DFT results

When the gas-phase dissociative electron attachment e⁻ + GaH3(NCMe) → GaH2(NCMe)⁻ (as loosely held pieces) + H (NCMe: acetonitrile) is calculated with CCSD(T)//ωB97X-D3(BJ) (remark: not checked against measurements), the thermochemical reaction threshold ΔE(0 K) is 2.35 eV.
We ran DFT-r2SCAN on the 12 O atoms (those within 4 Å of the defect) at interstitial H (charge -1; as H on metal; nearest metals Zn at 1.7 Å, Zn at 1.7 Å, Zn at 2.7 Å, In at 2.9 Å and Zn at 3.0 Å) in amorphous In-Ga-Zn oxide (In:Ga:Zn = 1:1:2) (remark: not checked against measurements; a learned potential made the glass; usually not the lowest form at this charge; without the cell's charged background, about 0.2 eV higher per unit of positive charge) and found that its mean initial-state ΔEB(O 1s) relative to the same atoms with no defect is 0.01 eV.